HSE06 ΔSCF on r²SCAN+rVV10 geometries run on α-cristobalite SiO2(101) with 4.9 single silanols per nm², C atom (in a molecule with no bond to the surface; bonded to H, 2 C and Zr; one of 5 alike) of intact adsorbed ZrCp(NMe2)3, coverage 0.61 per nm² (remark: not checked against measurements; at best metastable, as a reacted form is lower) finished: shift in C 1s binding energy relative to the C with H, 2 C and Zr neighbours in gaseous ZrCp(NMe2)3 = 0.42 eV
PBEsol ΔSCF on r²SCAN+rVV10 geometries run on hydroxylated alpha-phase Al₂O₃ (0001) with 15.3 × 10¹⁴ bridging OH groups per cm², C atom (in a molecule with no bond to the surface; bonded to 3 H and C; one of 6 alike) of intact adsorbed 2,2,6,6-tetramethyl-3,5-heptanedione (enol), coverage 0.73 per nm² (remark: not checked against measurements) finished: core-level C 1s binding-energy shift (relative to C bonded to 3 H and C in gaseous Hthd, a mean over 6 such atoms) = -0.71 eV
RPBE ΔSCF on r²SCAN+rVV10 geometries run on clean Ta(110) surface, C atom (in CO; bonded to O, and to 3 Ta of the surface) of reacted CO2 (split into CO (on Ta) and O (on Ta)), coverage 0.81 per nm² (remark: not checked against measurements; other products may be lower) finished: C 1s BE shift from C with 2 bonded O neighbors in CO₂ vapor (WF of the adsorbate-free surface added) = -8.59 eV
r²SCAN ΔSCF on r²SCAN+rVV10 geometries run on Ir(111), with a quarter layer of O in fcc hollows (2×2), C atom (bonded to 3 F and C; one of 2 alike) of intact adsorbed hexafluoroacetylacetone (enol), coverage 0.98 per nm² (remark: not checked against measurements; a bond of the surface opens) finished: core-level C 1s binding-energy shift (relative to C bonded to 3 F and C in gaseous Hhfac, a mean over 2 such atoms, after adding the adsorbate-free surface's work function) = -1.76 eV, initial-state part of the C 1s shift (relative to C bonded to 3 F and C in gaseous Hhfac, a mean over 2 such atoms, after adding the adsorbate-free surface's work function) = 0.10 eV, final-state (screening) part of the C 1s shift (relative to C bonded to 3 F and C in gaseous Hhfac, a mean over 2 such atoms, after adding the adsorbate-free surface's work function) = -1.86 eV
HSE06 ΔSCF on r²SCAN+rVV10 geometries run on (1̄11)-oriented monoclinic HfO₂ after surface hydroxylation (2.3 × 10¹⁴ terminal and 2.3 × 10¹⁴ bridging OH groups/cm²), C atom (in C4H11HfN2; bonded to 3 H and N; one of 3 alike) of the adsorbed product of the step O-Hf(NMe2)3* → O-Hf(NMe2)(NMeCH2)* + HNMe2 (earlier: Hf(NMe2)4 binds at O-H and loses NMe2 as HNMe2), coverage 0.76 per nm² (remark: not checked against measurements; the product may have lower forms) finished: C 1s core-level shift (CLS) vs. C bonded to 3 H and N in gas-phase TDMAH, averaged over 8 such atoms = -0.33 eV
r²SCAN ΔSCF on r²SCAN+rVV10 geometries run on clean Rh(111) surface, C atom (in C4H9S; bonded to 2 H and 2 C; one of 2 alike) of reacted BuSH (split into C4H9S (on Rh) and H (on Rh)), coverage 1.01 per nm² (remark: not checked against measurements; other products may be lower) finished: core-level C 1s binding-energy shift (relative to C bonded to 2 H and 2 C in gaseous BuSH, the lower in binding energy of 2 such, after adding the adsorbate-free surface's work function) = -1.13 eV, initial-state part of the C 1s shift (relative to C bonded to 2 H and 2 C in gaseous BuSH, the lower in binding energy of 2 such, after adding the adsorbate-free surface's work function) = 0.96 eV, final-state (screening) part of the C 1s shift (relative to C bonded to 2 H and 2 C in gaseous BuSH, the lower in binding energy of 2 such, after adding the adsorbate-free surface's work function) = -2.09 eV
r²SCAN ΔSCF on r²SCAN+rVV10 geometries run on a-Si₃N₄ with 4.3 NH₂/nm² and 4.3 NH/nm², C atom (in a molecule with no bond to the surface; bonded to 3 H and N; one of 2 alike) of intact adsorbed SiMe3(NMe2), coverage 0.86 per nm² (remark: not checked against measurements; one small patch, and a learned potential made the glass; the surface is metastable, as it has a lower form) finished: XPS chemical shift of C 1s with respect to C bonded to 3 H and one N in gaseous (dimethylamino)trimethylsilane = -0.95 eV, initial-state contribution to ΔEB(C 1s), referenced to the C site with one N and 3 H neighbors in (CH3)3SiN(CH3)2(g) = 0.14 eV, ΔBE_FS(C 1s) (final-state term, vs C bonded to 3 H and N in gas-phase Me3SiNMe2) = -1.09 eV
r²SCAN ΔSCF on r²SCAN+rVV10 geometries run on SnO₂(110) (rutile, clean surface), C atom (in C9H17HfN2; bonded to 3 H and N; C-N 1.41 Å) of reacted HfCp(NMe2)3 (split into C9H17HfN2 (on O) and C2H6N (on Sn)), coverage 0.78 per nm² (remark: not checked against measurements; other products may be lower) finished: ΔBE(C 1s) vs. C bonded to 3 H and 1 N in HfCp(NMe2)3(g) = 1.19 eV, initial-state C 1s binding-energy shift vs. C bound to 3 H and N in gas-phase CpHf(NMe2)3 = 2.63 eV, relaxation contribution to the C 1s XPS chemical shift relative to carbon bonded to 3 H and one N in gas-phase tris(dimethylamido)cyclopentadienylhafnium = -1.44 eV
PBEsol ΔSCF on r²SCAN geometries run on 4H-silicon carbide, N_{C}–Sc_{Si} pair, 4H polytype, charge 0, on the C site with 4 Si at 1.88 to 1.90 Å and the Si site with 4 C at 1.88 to 1.89 Å, atom: C with 3 Si at 1.83 Å and 1 Sc at 2.10 Å, 2.1 Å from the defect (remark: such values missed their lab check) finished: ΔEB(C 1s) relative to the same site in the perfect lattice = -0.93 eV, C 1s XPS chemical shift vs. the mean of all carbon sites in the defect-free crystal = -0.95 eV
RPBE ΔSCF on r²SCAN+rVV10 geometries run on clean W(110) surface, C atom (bonded to H, 2 C and Ru; C-C 1.44 to 1.47 Å, C-Ru 2.24 Å) of intact adsorbed (benzene)(1,3-cyclohexadiene)ruthenium, coverage 0.88 per nm² (remark: not checked against measurements; partly dissociated, with a bond stretched by over 18%) finished: core-level C 1s binding-energy shift (relative to C bonded to H, 2 C and Ru in gaseous Ru(C6H6)(chd), 1.42, 1.43 and 2.13 Å from its heavy neighbours, after adding the adsorbate-free surface's work function) = -0.61 eV
PBEsol ΔSCF on r²SCAN+rVV10 geometries run on monoclinic ZrO₂(1̄11) hydroxylated to 4.5 bridged OH groups/nm², C atom (bonded to 3 H and N; C-N 1.45 Å) of intact adsorbed Zr(NEtMe)4, coverage 0.75 per nm² (remark: not checked against measurements; a bond of the surface opens) finished: C 1s BE shift relative to the average over 4 C atoms with 3 H and one N neighbor in free Zr(NEtMe)4 molecules = -0.33 eV
HSE06 ΔSCF on r²SCAN+rVV10 geometries run on clean Cu₂O(111) surface, C atom (in C13H17HfO; bonded to H, 2 C and Hf; one of 8 alike) of reacted Hf(MeCp)2Me(OMe) (split into C13H17HfO (on O) and CH3 (on Cu)), coverage 0.81 per nm² (remark: not checked against measurements; another termination may be more stable; the surface is metastable, as it has a lower form; includes a rearrangement of the slab; other products may be lower) finished: core-level C 1s binding-energy shift (relative to C bonded to H, 2 C and Hf in gaseous Hf(MeCp)2Me(OMe), a mean over 8 such atoms) = 0.03 eV